{"formula": "LaTlCs2O4", "sg": "I-4, No. 82", "xc": "r2SCAN+rVV10", "electrons per atom (filled shells, La 5d)": 1.4, "band centre from the valence band top (filled shells, La 5d) [eV]": -1.63, "electrons per atom (filled shells, La 4f)": 0.2, "band centre from the valence band top (filled shells, La 4f) [eV]": -1.08, "electrons per atom (filled shells, O 2p)": 4.9, "band centre from the valence band top (filled shells, O 2p) [eV]": -1.10}
{"formula": "Ti4C2P", "sg": "Cmcm, No. 63", "xc": "DFT (r2SCAN)", "colour CIELAB (L*)": 72, "colour CIELAB (a*)": 0.00, "colour CIELAB (b*)": -2, "colour CIELAB (C*)": 2}
{"formula": "36H-SiC", "sg": "P3m1", "xc": "r2SCAN + spin-orbit coupling", "valence spin splitting [meV]": 0.00, "conduction spin splitting [meV]": 0.00}
{"formula": "Ni21B6Sb2", "sg": "Fm-3m, No. 225", "xc": "DFT (r2SCAN)", "net spin moment (with spin-orbit coupling) [μB per formula unit]": 1.04}